{"formula": "MnCoAs", "sg": "F-43m", "xc": "r2SCAN meta-GGA", "calculated band gap [eV]": 0.00}
{"formula": "hexagonal V3AlB8", "sg": "P-6m2", "xc": "r2SCAN meta-GGA", "bulk modulus [GPa]": 222}